DFT results

[DFT-r2SCAN] amorphous InGaZnO4, O atom (bonded to 3 In and 1 Zn; 2.76 Å from the defect) at interstitial H (charge -1; as H on metal; nearest metals Zn at 1.7 Å, In at 1.9 Å, Zn at 2.7 Å, In at 2.9 Å and Ga at 3.3 Å) (remark: such values missed their lab check; a learned potential made the glass; usually not the lowest form at this charge; includes a lasting rearrangement of the glass): quadrupole coupling C_Q of ¹⁷O = 2.58 MHz, field-gradient asymmetry η = 0.40
[r²SCAN with semicore states] amorphous In-Ga-Zn oxide (In:Ga:Zn = 1:1:2), O atom (bonded to 2 In, 1 Ga and 1 Zn at 1.90 to 2.25 Å), defect-free, quenched sample 1 (remark: such values missed their lab check; a learned potential made the glass): quadrupole coupling C_Q of ¹⁷O = 4.06 MHz
[LAK on r²SCAN geometries] a-In–Ga–Zn–O with cation ratio In:Ga:Zn = 5:1:6, O atom (bonded to 1 In and 3 Zn; 3.38 Å from the defect) at an O vacancy (charge +2; the missing O was bonded to 1 In, 1 Ga and 2 Zn; nearest metals Zn at 2.0 Å, Ga at 2.1 Å, In at 2.3 Å, Zn at 2.8 Å and Zn at 3.0 Å) (remark: such values missed their lab check; a learned potential made the glass): quadrupole coupling C_Q of ¹⁷O = 2.66 MHz
[LAK on r²SCAN geometries] a-In–Ga–Zn–O with cation ratio In:Ga:Zn = 1:3:2, O atom (bonded to 2 Ga and 1 Zn; 2.55 Å from the defect) at an O vacancy holding one H (charge +1; as H on metal; the missing O was bonded to 2 In, 1 Ga and 1 Zn; nearest metals In at 2.1 Å, In at 2.2 Å, Ga at 2.2 Å, Zn at 2.6 Å and Zn at 3.6 Å) (remark: such values missed their lab check; a learned potential made the glass): quadrupole coupling C_Q of ¹⁷O = -4.35 MHz